First-principles data

r²SCAN+rVV10 on rescaled rev-vdW-DF2 geometries run on subsurface interstitial C under the Ni/Si-terminated NiSi(111) surface, axes b < a < c, 1.3 C atoms/nm², most stable site 2.15 to 4.3 Å deep (remark: the same calculation in rev-vdW-DF2 missed its lab check on pure metals) finished: absorption energy (C referenced to gas-phase CH4 − 2 H2, negative = exothermic) = 3.50 eV, energy relative to the C adatom = 1.48 eV
rev-vdW-DF2 run on subsurface interstitial C under the Al/Rh-terminated RhAl(110) surface, 1.3 C atoms/nm², most stable site 2.15 to 4.3 Å deep (remark: this method missed its lab check on pure metals) finished: absorption energy (C referenced to gas-phase CH4 − 2 H2, negative = exothermic) = 4.72 eV, energy relative to the C adatom = 1.72 eV